1. NbSe2 (P63/mmc), Lu_Nb center (site 2 of 2), on 1 of 12 sublattice sites: r2SCAN+D3(BJ) substitution energy -0.7 eV
2. 1T-TiSe2, As_Ti center, on 1 of 9 sublattice sites: DFT (LDA) (remark: doubtful: it includes the strain energy of another functional's geometry) substitution energy 3.5 eV
3. L12 TiCo3 (Pm-3m), Ga_Co center, on 1 of 24 sublattice sites: DFT (r2SCAN) (remark: doubtful: the cells may differ in a second way, such as a distortion that only some of them made, so their differences needn't come from the stated change) substitution energy -0.4 eV
4. L12 Pt3Ag, Li_Pt center, on 1 of 24 sublattice sites: DFT (PBEsol) (remark: doubtful) substitution energy -0.8 eV
5. TaVMo6 (P4/mmm), Sc_Ta center, on 1 of 4 sublattice sites: hybrid DFT (HSE06) (remark: doubtful: it includes the strain energy of another functional's geometry) substitution energy 1.3 eV
6. Ga2Te5 (I4/m), In_Ga center, on 1 of 8 sublattice sites: DFT (PBEsol) substitution energy 0.1 eV
7. Zr3In2Al (P4/mmm), Zn_Al center, on 1 of 4 sublattice sites: hybrid DFT (HSE06) (remark: doubtful: it includes the strain energy of another functional's geometry) substitution energy 0.6 eV
8. C15 TaCo2, Ti_Co center, on 1 of 16 sublattice sites: DFT (r2SCAN) substitution energy -0.2 eV
9. Ba2ZrSnO6 (Fm-3m), Ga_Sn center, on 1 of 4 sublattice sites: r2SCAN+rVV10 substitution energy 2.1 eV
10. La3Sc2Ge3 (P63/mcm), Hf substituting for Sc, 1 in 8: DFT (r2SCAN) substitution energy 0.8 eV
11. ordered PbSe0.4Te0.6 (C2/m), In_Pb center (next to 6 Se), on 1 of 15 sublattice sites: MACE-MPA-0 (machine-learned potential) substitution energy 0.4 eV
12. La3Zn2 (I4/mmm), Hf_La center (13-fold site), on 1 of 15 sublattice sites: DFT (PBEsol) substitution energy 0.7 eV
13. Cu3Au-type NbIr3, Al_Nb center, on 1 of 8 sublattice sites: r2SCAN+D3(BJ) (remark: doubtful) substitution energy 0.7 eV
14. Ca6Zn5Ga (C2/m), Mg substituting for Zn (site 2 of 3), 1 in 15: DFT (r2SCAN) substitution energy 0.4 eV
15. BaIrPdIn2 (Cmme), Zn_In center (5-fold site), on 1 of 12 sublattice sites: DFT (r2SCAN) substitution energy 0.2 eV
16. YPd4Zn8 (C2/m), Al substituting for Zn (12-fold site), 1 in 16: DFT (PBEsol) substitution energy -0.6 eV